{"compound": "macedonite (PbTiO3)", "system": "point defect Ir_Ti, at the chemical-potential limit giving the lowest formation energy, Δμ(Ir) = 0 eV, Δμ(Ti) = -7.22 eV (elemental references)", "method": "r2SCAN with HSE06 band edges", "remark": "not checked against measurements", "formation energy E_f of the defect with charge +5 for a Fermi level at the top of the valence band [eV]": 0.63, "formation energy E_f of the defect with charge +4 for a Fermi level at the top of the valence band [eV]": 0.22, "formation energy E_f of the defect with charge +2 for a Fermi level at the top of the valence band [eV]": -0.17, "formation energy E_f of the defect with charge +1 for a Fermi level at the top of the valence band [eV]": 0.47, "formation energy E_f of the defect with charge 0 for a Fermi level at the top of the valence band [eV]": 1.56, "formation energy E_f of the defect with charge -1 for a Fermi level at the top of the valence band [eV]": 2.91}
{"compound": "Pb2ZrTiO6", "space_group": "R3m", "system": "point defect Pd_Ti, at the chemical-potential limit giving the lowest formation energy, Δμ(Pd) = -0.15 eV, Δμ(Ti) = -8.05 eV (elemental references)", "method": "r2SCAN with HSE06 band edges", "remark": "not checked against measurements", "formation energy E_f of the defect with charge 0 for a Fermi level at the top of the valence band [eV]": 1.11, "formation energy E_f of the defect with charge -1 for a Fermi level at the top of the valence band [eV]": 3.13, "formation energy E_f of the defect with charge -2 for a Fermi level at the top of the valence band [eV]": 5.25, "formation energy E_f of the defect with charge -3 for a Fermi level at the top of the valence band [eV]": 7.99, "formation energy E_f of the defect with charge -4 for a Fermi level at the top of the valence band [eV]": 10.26, "E_form (EF at midgap) [eV]": 1.11}
{"compound": "rhombohedral Bi2Se3", "space_group": "R-3m", "system": "Na on Bi's site, in the growth that favours it most, with chemical potentials relative to the elements of -2.33 eV for Na and -1.09 eV for Bi", "method": "r2SCAN+rVV10 with HSE06 band edges + a hydrogenic model with r2SCAN's band mass", "remark": "not checked against measurements", "formation energy E_f of the defect with charge 0 for a Fermi level at the top of the valence band [eV]": 1.36, "formation energy E_f of the defect with charge -1 for a Fermi level at the top of the valence band [eV]": 1.36}
{"compound": "cristobalite-like GeSe2", "space_group": "I-42d", "system": "point defect Rh_Ge, at the chemical-potential limit giving the lowest formation energy, Δμ(Rh) = -1.18 eV, Δμ(Ge) = -0.49 eV (elemental references)", "method": "r2SCAN+rVV10 with HSE06 band edges", "remark": "an unsure finite-size correction; not checked against measurements", "formation energy E_f of the defect with charge -4 for a Fermi level at the top of the valence band [eV]": 9.84, "formation energy E_f of the defect with charge -5 for a Fermi level at the top of the valence band [eV]": 12.31}
{"compound": "2H-MoSe2", "space_group": "P63/mmc", "system": "point defect Bi_Mo, at the chemical-potential limit giving the lowest formation energy, Δμ(Bi) = -1.09 eV, Δμ(Mo) = -2.27 eV (elemental references)", "method": "r2SCAN+rVV10 with HSE06 band edges", "remark": "not checked against measurements", "formation energy E_f of the defect with charge +1 for a Fermi level at the top of the valence band [eV]": 3.87, "formation energy E_f of the defect with charge 0 for a Fermi level at the top of the valence band [eV]": 3.96, "formation energy E_f of the defect with charge -2 for a Fermi level at the top of the valence band [eV]": 5.62, "formation energy E_f of the defect with charge -3 for a Fermi level at the top of the valence band [eV]": 7.09}
{"compound": "cubic SrTiO3", "system": "point defect Se_O, at the chemical-potential limit giving the lowest formation energy, Δμ(Se) = 0 eV, Δμ(O) = -2.54 eV (elemental references)", "method": "r2SCAN with HSE06 band edges", "remark": "not checked against measurements", "formation energy E_f of the defect with charge +4 for a Fermi level at the top of the valence band [eV]": -2.23, "formation energy E_f of the defect with charge +3 for a Fermi level at the top of the valence band [eV]": -0.47, "formation energy E_f of the defect with charge +2 for a Fermi level at the top of the valence band [eV]": 0.44, "formation energy E_f of the defect with charge +1 for a Fermi level at the top of the valence band [eV]": 2.32, "formation energy E_f of the defect with charge 0 for a Fermi level at the top of the valence band [eV]": 3.52, "E_form (EF at midgap) [eV]": 3.52}
{"compound": "2H-MoS2", "system": "point defect Pt_i, dopant-favourable growth limit, μ_Pt − μ_Pt(elemental) = -0.09 eV", "method": "r2SCAN+rVV10 with HSE06 band edges", "remark": "a lower state may be missing; the defect may not keep this charge in a larger cell; not checked against measurements", "formation energy E_f of the defect with charge -1 for a Fermi level at the top of the valence band [eV]": 4.16}
{"compound": "zincblende ZnS", "space_group": "#216", "system": "K replacing Zn, growth conditions chosen to minimise the dopant's formation energy, chemical potentials of -2.12 eV (K) and -1.79 eV (Zn) referenced to the elements", "method": "r2SCAN with HSE06 band edges", "remark": "not converged with the cell's size; not checked against measurements", "formation energy E_f of the defect with charge +1 for a Fermi level at the top of the valence band [eV]": 2.33, "formation energy E_f of the defect with charge -1 for a Fermi level at the top of the valence band [eV]": 3.63, "E_form (EF at midgap) [eV]": 1.94}
{"compound": "ordered AlSb0.75As0.25", "space_group": "P-43m", "system": "point defect Pt_i, chemically ordered alloy, growth conditions giving the lowest formation energy, Δμ(Pt) = -1.91 eV with respect to elemental Pt", "method": "r2SCAN+rVV10 with HSE06 band edges", "remark": "a lower state may be missing; the defect may not keep this charge in a larger cell; an unsure finite-size correction; not checked against measurements", "formation energy E_f of the defect with charge +3 for a Fermi level at the top of the valence band [eV]": 3.01}
{"compound": "YAl3N4", "space_group": "Cm", "system": "Re on Al's site, an ordered alloy, on the 2a site with 4 N neighbours at a mean 1.96 Å, in the growth that favours it most, with chemical potentials relative to the elements of 0 eV for Re and -2.23 eV for Al", "method": "r2SCAN with HSE06 band edges", "remark": "the host itself is unstable; the chemical potentials are unsure; not checked against measurements", "formation energy E_f of the defect with charge +2 for a Fermi level at the top of the valence band [eV]": -1.53, "formation energy E_f of the defect with charge +1 for a Fermi level at the top of the valence band [eV]": 0.68, "formation energy E_f of the defect with charge 0 for a Fermi level at the top of the valence band [eV]": 3.10, "formation energy E_f of the defect with charge -1 for a Fermi level at the top of the valence band [eV]": 5.95, "formation energy E_f of the defect with charge -2 for a Fermi level at the top of the valence band [eV]": 9.48, "formation energy E_f of the defect with charge -3 for a Fermi level at the top of the valence band [eV]": 13.76}
{"compound": "zircon-type ZrSiO4", "system": "point defect Cr_Si, at the chemical-potential limit giving the lowest formation energy, Δμ(Cr) = -4.49 eV, Δμ(Si) = -7.11 eV (elemental references)", "method": "r2SCAN with HSE06 band edges", "remark": "not checked against measurements", "formation energy E_f of the defect with charge +2 for a Fermi level at the top of the valence band [eV]": -3.16, "formation energy E_f of the defect with charge +1 for a Fermi level at the top of the valence band [eV]": -1.45, "formation energy E_f of the defect with charge 0 for a Fermi level at the top of the valence band [eV]": 0.94, "formation energy E_f of the defect with charge -1 for a Fermi level at the top of the valence band [eV]": 5.15, "formation energy E_f of the defect with charge -2 for a Fermi level at the top of the valence band [eV]": 10.70, "E_form (EF at midgap) [eV]": 0.94}
{"compound": "MgAl2O4 spinel", "space_group": "Fd-3m", "system": "Sn on Al's site, in the growth that favours it most, with chemical potentials relative to the elements of 0 eV for Sn and -4.19 eV for Al", "method": "r2SCAN with HSE06 band edges", "remark": "not checked against measurements", "formation energy E_f of the defect with charge +1 for a Fermi level at the top of the valence band [eV]": -2.79, "formation energy E_f of the defect with charge 0 for a Fermi level at the top of the valence band [eV]": 3.01, "formation energy E_f of the defect with charge -1 for a Fermi level at the top of the valence band [eV]": 8.35, "formation energy E_f of the defect with charge -2 for a Fermi level at the top of the valence band [eV]": 15.68, "E_form (EF at midgap) [eV]": 0.80}
{"compound": "ordered In0.5Al0.5P", "space_group": "P-4m2", "system": "point defect Zn_i, dopant-favourable growth limit, μ_Zn − μ_Zn(elemental) = 0 eV", "method": "r2SCAN with HSE06 band edges", "remark": "a lower state may be missing; not checked against measurements", "formation energy E_f of the defect with charge +2 for a Fermi level at the top of the valence band [eV]": -0.38, "formation energy E_f of the defect with charge +1 for a Fermi level at the top of the valence band [eV]": 1.16, "formation energy E_f of the defect with charge 0 for a Fermi level at the top of the valence band [eV]": 2.99, "E_form (EF at midgap) [eV]": 1.89}
{"compound": "HfSiO4", "space_group": "I41/amd", "system": "point defect Cd_Hf, at the chemical-potential limit giving the lowest formation energy, Δμ(Cd) = -1.59 eV, Δμ(Hf) = -9.37 eV (elemental references)", "method": "r2SCAN with HSE06 band edges + a polaron self-interaction correction", "remark": "not checked against measurements", "formation energy E_f of the defect with charge -1 for a Fermi level at the top of the valence band [eV]": 5.84}
{"compound": "β-Si3N4", "system": "point defect Cd_Si, using elemental reference phases for the atomic chemical potentials", "method": "HSE06", "remark": "not checked against measurements", "formation energy E_f of the defect with charge +1 for a Fermi level at the top of the valence band [eV]": 9.22, "formation energy E_f of the defect with charge 0 for a Fermi level at the top of the valence band [eV]": 9.23}
{"compound": "ScAl7N8", "space_group": "Cm", "system": "Pd on Al's site, an ordered alloy, on the 2a site with 4 N neighbours at a mean 1.91 Å, in the growth that favours it most, with chemical potentials relative to the elements of -0.13 eV for Pd and -2.23 eV for Al", "method": "r2SCAN with HSE06 band edges", "remark": "the host itself is unstable; the chemical potentials are unsure; an unsure finite-size correction; not checked against measurements", "formation energy E_f of the defect with charge +3 for a Fermi level at the top of the valence band [eV]": 2.56, "formation energy E_f of the defect with charge -3 for a Fermi level at the top of the valence band [eV]": 14.94}
{"compound": "MgO", "space_group": "Fm-3m", "system": "B on O's site, with the pure elements as reservoirs", "method": "HSE06", "remark": "an unsure finite-size correction; not checked against measurements", "formation energy E_f of the defect with charge +5 for a Fermi level at the top of the valence band [eV]": -2.68}
{"compound": "BiSbTe3", "space_group": "P2/m", "system": "point defect Si_i, chemically ordered alloy, growth conditions giving the lowest formation energy, Δμ(Si) = -0.1 eV with respect to elemental Si", "method": "r2SCAN+rVV10 with HSE06 band edges + a hydrogenic model with r2SCAN's band mass", "remark": "an unsure finite-size correction; a lower state may be missing; not converged with the cell's size; not checked against measurements", "formation energy E_f of the defect with charge +1 for a Fermi level at the top of the valence band [eV]": 1.80}
{"compound": "alpha-MoO3", "space_group": "Pnma", "system": "point defect Au_Mo, at the chemical-potential limit giving the lowest formation energy, Δμ(Au) = 0 eV, Δμ(Mo) = -4.98 eV (elemental references)", "method": "r2SCAN+rVV10 with HSE06 band edges", "remark": "not checked against measurements", "formation energy E_f of the defect with charge +1 for a Fermi level at the top of the valence band [eV]": 4.48, "formation energy E_f of the defect with charge 0 for a Fermi level at the top of the valence band [eV]": 5.53, "formation energy E_f of the defect with charge -1 for a Fermi level at the top of the valence band [eV]": 7.84, "formation energy E_f of the defect with charge -2 for a Fermi level at the top of the valence band [eV]": 10.77, "formation energy E_f of the defect with charge -3 for a Fermi level at the top of the valence band [eV]": 12.53, "formation energy E_f of the defect with charge -4 for a Fermi level at the top of the valence band [eV]": 15.49}
{"compound": "Zn4SeS3", "space_group": "P-43m", "system": "interstitial W, an ordered alloy, in the growth that favours it most, with chemical potentials relative to the elements of 0 eV for W", "method": "r2SCAN with HSE06 band edges", "remark": "a lower state may be missing; not checked against measurements", "formation energy E_f of the defect with charge +2 for a Fermi level at the top of the valence band [eV]": 2.38, "formation energy E_f of the defect with charge +1 for a Fermi level at the top of the valence band [eV]": 4.08, "formation energy E_f of the defect with charge 0 for a Fermi level at the top of the valence band [eV]": 6.53, "formation energy E_f of the defect with charge -1 for a Fermi level at the top of the valence band [eV]": 9.27, "formation energy E_f of the defect with charge -2 for a Fermi level at the top of the valence band [eV]": 12.95, "E_form (EF at midgap) [eV]": 5.41}
{"compound": "orthorhombic SrBi2Ta2O9", "space_group": "Cmc21", "system": "point defect Mn_i, using elemental reference phases for the atomic chemical potentials", "method": "HSE06", "remark": "a lower state may be missing; an unsure finite-size correction; a hybrid suits this metal reservoir poorly; not checked against measurements", "formation energy E_f of the defect with charge +7 for a Fermi level at the top of the valence band [eV]": -10.67}
{"compound": "ordered AlSb0.5As0.5", "space_group": "P-4m2", "system": "point defect Ge_Sb, chemically ordered alloy, growth conditions giving the lowest formation energy, Δμ(Ge) = 0 eV, Δμ(Sb) = -0.48 eV with respect to elemental Ge and Sb", "method": "r2SCAN+rVV10 with HSE06 band edges", "remark": "not checked against measurements", "formation energy E_f of the defect with charge -1 for a Fermi level at the top of the valence band [eV]": 1.02, "E_form (EF at midgap) [eV]": 0.35}
{"compound": "ordered Ga0.25Al0.75P", "space_group": "P-43m", "system": "point defect Ta_Al, chemically ordered alloy, growth conditions giving the lowest formation energy, Δμ(Ta) = -1 eV, Δμ(Al) = -0.44 eV with respect to elemental Ta and Al", "method": "r2SCAN with HSE06 band edges", "remark": "not checked against measurements", "formation energy E_f of the defect with charge +2 for a Fermi level at the top of the valence band [eV]": 1.17, "formation energy E_f of the defect with charge +1 for a Fermi level at the top of the valence band [eV]": 1.83, "formation energy E_f of the defect with charge 0 for a Fermi level at the top of the valence band [eV]": 3.13, "formation energy E_f of the defect with charge -1 for a Fermi level at the top of the valence band [eV]": 5.62, "E_form (EF at midgap) [eV]": 2.98}
{"compound": "ceria (CeO2)", "space_group": "Fm-3m", "system": "point defect Pd_i, dopant-favourable growth limit, μ_Pd − μ_Pd(elemental) = 0 eV", "method": "r2SCAN with HSE06 band edges", "remark": "a lower state may be missing; an unsure finite-size correction; not checked against measurements", "formation energy E_f of the defect with charge +4 for a Fermi level at the top of the valence band [eV]": -3.26}
{"compound": "ordered Hf0.5Zr0.5O2", "space_group": "P21", "system": "point defect K_i, chemically ordered alloy, growth conditions giving the lowest formation energy, Δμ(K) = -0.03 eV with respect to elemental K", "method": "r2SCAN with HSE06 band edges + a polaron self-interaction correction", "remark": "a lower state may be missing; not checked against measurements", "formation energy E_f of the defect with charge 0 for a Fermi level at the top of the valence band [eV]": 7.20}
{"compound": "rock-salt PbSe", "space_group": "Fm-3m", "system": "point defect Sn_Pb, at the chemical-potential limit giving the lowest formation energy, Δμ(Sn) = -0.58 eV, Δμ(Pb) = -0.96 eV (elemental references)", "method": "r2SCAN+rVV10 with HSE06 band edges", "remark": "not checked against measurements", "formation energy E_f of the defect with charge 0 for a Fermi level at the top of the valence band [eV]": 0.12, "E_form (EF at midgap) [eV]": 0.12}
{"compound": "corundum-type Ga2O3", "system": "point defect K_Ga, at the chemical-potential limit giving the lowest formation energy, Δμ(K) = -2.65 eV, Δμ(Ga) = -3.53 eV (elemental references)", "method": "r2SCAN with HSE06 band edges", "remark": "not converged with the cell's size; not checked against measurements", "formation energy E_f of the defect with charge -2 for a Fermi level at the top of the valence band [eV]": 10.22}
{"compound": "InAl3As4", "space_group": "P-43m", "system": "Ni on In's site, an ordered alloy, in the growth that favours it most, with chemical potentials relative to the elements of -0.36 eV for Ni and -0.55 eV for In", "method": "r2SCAN with HSE06 band edges", "remark": "not checked against measurements", "formation energy E_f of the defect with charge +2 for a Fermi level at the top of the valence band [eV]": 2.05, "formation energy E_f of the defect with charge 0 for a Fermi level at the top of the valence band [eV]": 1.64, "formation energy E_f of the defect with charge -1 for a Fermi level at the top of the valence band [eV]": 2.47, "formation energy E_f of the defect with charge -2 for a Fermi level at the top of the valence band [eV]": 4.21, "E_form (EF at midgap) [eV]": 1.39}
{"compound": "ordered AlSb0.125As0.875", "space_group": "F-43m", "system": "point defect Na_Al, ordered alloy, 16e site, 4 As neighbours at a mean 2.48 Å, most favourable growth conditions, Δμ_Na = -0.88 eV and Δμ_Al = -0.51 eV relative to the elements", "method": "r2SCAN with HSE06 band edges", "remark": "not checked against measurements", "formation energy E_f of the defect with charge -1 for a Fermi level at the top of the valence band [eV]": 3.45, "formation energy E_f of the defect with charge -2 for a Fermi level at the top of the valence band [eV]": 4.29, "E_form (EF at midgap) [eV]": 2.62}
{"compound": "Bi3SbTe6", "space_group": "R-3m", "system": "point defect Si_Te, ordered alloy, 6c, Bi×3 at 3.07 Å on average, optimal growth conditions for the defect, Δμ_Si = -0.1 eV, Δμ_Te = -0.22 eV (elemental reference)", "method": "r2SCAN+rVV10 with HSE06 band edges", "remark": "not checked against measurements", "formation energy E_f of the defect with charge +4 for a Fermi level at the top of the valence band [eV]": 1.77, "formation energy E_f of the defect with charge +3 for a Fermi level at the top of the valence band [eV]": 2.33, "formation energy E_f of the defect with charge +2 for a Fermi level at the top of the valence band [eV]": 2.26, "formation energy E_f of the defect with charge +1 for a Fermi level at the top of the valence band [eV]": 2.69, "formation energy E_f of the defect with charge 0 for a Fermi level at the top of the valence band [eV]": 2.28, "formation energy E_f of the defect with charge -1 for a Fermi level at the top of the valence band [eV]": 2.81}
{"compound": "ordered Mg0.75Cd0.25Te", "space_group": "P-43m", "system": "point defect W_i, chemically ordered alloy, growth conditions giving the lowest formation energy, Δμ(W) = 0 eV with respect to elemental W", "method": "r2SCAN+rVV10 with HSE06 band edges", "remark": "a lower state may be missing; not checked against measurements", "formation energy E_f of the defect with charge +2 for a Fermi level at the top of the valence band [eV]": 2.83, "formation energy E_f of the defect with charge +1 for a Fermi level at the top of the valence band [eV]": 4.26, "formation energy E_f of the defect with charge 0 for a Fermi level at the top of the valence band [eV]": 6.04, "formation energy E_f of the defect with charge -1 for a Fermi level at the top of the valence band [eV]": 8.96, "formation energy E_f of the defect with charge -2 for a Fermi level at the top of the valence band [eV]": 11.75, "E_form (EF at midgap) [eV]": 5.58}
{"compound": "argutite (GeO2)", "system": "point defect Ti_i, dopant-favourable growth limit, μ_Ti − μ_Ti(elemental) = -4.55 eV", "method": "r2SCAN with HSE06 band edges + a hydrogenic model with r2SCAN's band mass", "remark": "a lower state may be missing; not checked against measurements", "formation energy E_f of the defect with charge +1 for a Fermi level at the top of the valence band [eV]": 3.64, "formation energy E_f of the defect with charge 0 for a Fermi level at the top of the valence band [eV]": 7.37}